compound, space group, case, functional, remark, result
monoclinic LiUO5B, No. 14, -, r²SCAN+rVV10, -, computed band gap 2.4 eV
monoclinic ordered Sc0.125Ga0.875N, No. 8, Hf_Ga center, a hydrogen-like model (on r²SCAN's band mass), a hydrogen-like estimate, HSE06-calculated depth ΔE of the deepest defect level from the closer of Ec and Ev 0.03 eV; hafnium donor binding energy below the conduction band edge with the HSE06 hybrid functional 0.03 eV
Ba2ZnTeO6, Fm-3m, -, "HSE06, of the electrons alone, at long wavelengths", -, optical birefringence 0.000; refractive index (RI) 1.991
rhombohedral Sr6YGaB6O18, No. 148, -, HSE06, -, computed direct gap Eg^dir 6.60 eV; computed band gap in the presence of spin-orbit coupling 6.53 eV
tetragonal ordered CdGe0.5Si0.5As2, No. 82, -, HSE06, -, net magnetization 0.0 μB/atom
Sc23GaAl40O96, C222, -, r2SCAN, -, average volume per atom 10 Å³ per atom
vysotskite (PdS), -, -, r²SCAN+rVV10, -, elongation ratio of the Wulff shape 1.16; particle flatness (Wulff model) 1; largest {hkl} Wulff area fraction 28 %; mean specific surface energy of the Wulff polyhedron 1.15 J m-2; formation energy E_f of 5 nm NPs -0.315 eV per atom; sphericity of the equilibrium crystal shape 0.96
AcAlO3, Pm-3m, -, "HSE06 with spin-orbit coupling where it matters, over all directions", -, electron band mass 0.43 m_e
tetragonal Zn2AgBO4, No. 121, -, r2SCAN, -, bulk modulus K 165 GPa
Pr2Ni10H, Cmm2, no spin, r2SCAN, -, density 8.58 g/cm^3; density of states at the Fermi energy 1.22 per eV per atom
hexagonal NiLuP, No. 194, -, r2SCAN, -, elastic shear modulus 72 GPa; modulus of elasticity 183 GPa
I-WCu2S4, No. 121, -, r²SCAN+rVV10, -, elastic shear modulus 22 GPa; modulus of elasticity 53 GPa
ZrP2O7, Pa-3, -, "r²SCAN, harmonic", -, "frequency of the lowest-lying optic mode at the Brillouin-zone centre (r²SCAN, imaginary taken as negative) -48 cm-1; highest zone-centre mode frequency from r²SCAN, neglecting LO–TO splitting 1283 cm-1; lowest r2SCAN phonon frequency at zone-boundary points q = G/2 (negative if imaginary) -83 cm-1; frequency of the most unstable phonon mode from r2SCAN (negative, or 0 if all modes are stable) -83 cm-1; highest lattice vibrational frequency from the r2SCAN meta-GGA 1287 cm-1"
Ni3RuSi2, Pmc21, "(010) surface, no spin", r2SCAN, -, surface energy per unit area 2.1 J m-2
orthorhombic TaTlSe3, No. 62, -, r²SCAN+rVV10, -, lowest energy change on exchanging the positions of two dissimilar atoms 2.53 eV
TiAl3-type Pd3Ta, -, -, r2SCAN, -, density 13.68 g/cm^3; decomposition energy (negative if stable) -53 meV/atom; cohesion energy 5.55 eV per atom; density of states at the Fermi energy 0.33 per eV per atom